Simulation summary

Q: What does r2SCAN+rVV10 give for the (110) surface plane of tetragonal Au5Ag4Al in P4/mmm, No. 123 (6.2 Å film)?
A: The density of electronic states g(E) within roughly 0.2 eV on either side of the Fermi level is 0.315 states/eV per atom.

Q: What does EV93 give for the (10-10) surface plane of hexagonal Hf3Zr3AuSb2 in P-62m, No. 189 (13.3 Å film)?
A: The density of electronic states g(E) within roughly 0.2 eV on either side of the Fermi level is 1.028 states/eV per atom.

Task: estimate the PBEsol result for the (10-10) surface plane of trigonal Ti3TaSn2 in P-3m1, No. 164 (8.1 Å film).
Answer: density of electronic states g(E) within roughly 0.2 eV on either side of the Fermi level 1.147 states/eV per atom

Q: What does BEEF-vdW give for the (100) surface of Ta4Rh5 in I4/mmm (16.8 Å film)?
A: The density of electronic states g(E) within roughly 0.2 eV on either side of the Fermi level is 0.844 states/eV per atom.